{"compound": "interstitial Ga near the interface of amorphous Al2O3 on amorphous InGa3Zn2O8", "system": "1.8 Å into the amorphous InGa3Zn2O8 from interface 1, bonded to 4 O at charge +3, bonded to 3 O + 1 Zn at charge +1", "method": "r2SCAN", "remark": "one site in one model; one charge is only metastable; the glass itself may hold the carrier; includes a wider rearrangement of the stack; not converged with the cell's size; an unsure charge correction; its depth differs with its charge; the same calculation in HSE06 missed its lab check", "trap energy ET − EV for the +3/+2 transition, with respect to the a-InGa₃Zn₂O₈ valence band [eV]": 2.35, "trap energy ET − EV for the +3/+1 transition, with respect to the a-InGa₃Zn₂O₈ valence band [eV]": 1.86}
{"compound": "O vacancy with added N near the amorphous HfO₂/amorphous InGa₃Zn₂O₈ interface", "system": "1.4 Å from interface 1 on the amorphous InGa₃Zn₂O₈ side", "method": "r2SCAN", "remark": "one site in one model; one charge is only metastable; the glass itself may hold the carrier; includes a wider rearrangement of the stack; the same calculation in HSE06 missed its lab check", "trap energy ET − EV for the +1/0 transition, with respect to the a-InGa₃Zn₂O₈ valence band [eV]": 2.34, "trap energy ET − EV for the +1/-1 transition, with respect to the a-InGa₃Zn₂O₈ valence band [eV]": 1.76}